Calculated properties

crystal  symmetry  case  method  remark  top zone-centre optical mode [cm^-1]
BiAsSe2Te  P21/m, No. 11  at a pressure of 3 GPa  optB88-vdW  without LO-TO splitting  207
HfPd5  Cmmm, No. 65  -  PBEsol  without LO-TO splitting  207
AlB2-type YSi2  -  +3.6% [1-100] uniaxial strain, lateral dimensions fixed  r2SCAN  without LO-TO splitting  365
CsRb2Ir3S6  Cm, No. 8  +2% (001) biaxial strain  PET-MAD-S 1.6+D3(BJ) (machine-learned potential)  without LO-TO splitting  337